compound & space group & functional & remark & alloy formation enthalpy from the Imm2 parent compounds BeHg$_4$Se$_3$Te$_2$ and BeHg$_4$Se$_3$S$_2$ [meV per atom] \\
\hline
Be$_2$Hg$_8$Se$_6$Te$_3$S & C2 & OFR2 & doubtful: it includes the strain energy of another functional's geometry & 7.690 \\